First-principles data

We ran HSE06 on P on Si's site near the interface of SiO2 on Si(001) (model 3) (interface 2, depth 1.5 Å into a-SiO2, 4 oxygen neighbors) (remark: one site in one model; shallow levels aren't counted) and found that its q for all E_F within the Si band gap is 1 e.